Calculations on an As vacancy defect next to Si incorporated on the Ga sublattice in zinc blende gallium(III) arsenide (charge +1, spin 1/2, about Cs symmetry, nucleus: As with 4 Ga at 2.45 to 2.46 Å, 6.18 Å from the atom with the most spin, mean of 2 alike) with DD-PBE0 on HSE06 geometries (remark: this charge is never the stable one; the isotropic part lacks core polarization) yield a ⁷⁵As isotropic hyperfine coupling constant a_iso of 27.4 MHz and an axial component T of the As-75 hyperfine tensor (A∥ = a_iso + 2T) of 5.66 MHz.